Q: What does r2SCAN give for half-Heusler ErNiSb (F-43m, cubic)?
A: The computed energy gap is 0.00 eV.

Task: estimate the PBE result for orthorhombic TiPdSi<sub>2</sub> (Pmc2<sub>1</sub>, orthorhombic).
Answer: computed energy gap 0.00 eV

Task: estimate the HSE06 result for rhombohedral Cd<sub>2</sub>AsI (R3m, rhombohedral).
Answer: computed energy gap 0.52 eV

Q: What does PBE+D4 give for InGaAl3P5 (Imm2) (-2.4% biaxial strain in the (010) plane)?
A: The computed energy gap is 1.12 eV.

Q: What does PBEsol give for AgPd6AuSn4 (C2/m) (+2% biaxial strain in the (001) plane, other dimensions held)?
A: The computed energy gap is 0.00 eV.

Task: estimate the HSE06@PBE result for tetragonal MgCd<sub>2</sub>ZnTe<sub>4</sub> (I-4, tetragonal) (+1% (001) biaxial strain).
Answer: computed energy gap 1.73 eV

Q: What does PBE+D3 give for Ag4AsBr (R-3m)?
A: The computed energy gap is 0.00 eV.

Task: estimate the HSE06 result for Ge3Si3N8 (P-6) (+1.2% biaxial strain in the (0001) plane).
Answer: computed energy gap 4.49 eV

Q: What does HSE06@PBE give for trigonal Ga<sub>7</sub>YP<sub>8</sub> (P3m1, trigonal)?
A: The computed energy gap is 1.65 eV.

Task: estimate the GW (G₀W₀@PBE) result for orthorhombic Ga<sub>2</sub>AlAs<sub>3</sub> (Imm2, orthorhombic).
Answer: computed energy gap 1.71 eV

Task: estimate the LDA result for tetragonal TiZnGa<sub>2</sub> (P4/mmm, tetragonal) (ε = +1.5% along [001], all other strain components zero).
Answer: computed energy gap 0.00 eV

Task: estimate the HSEsol result for tetragonal ZrGeO<sub>4</sub> (I-4m2, tetragonal) (+1.5% (110) biaxial strain).
Answer: computed energy gap 4.84 eV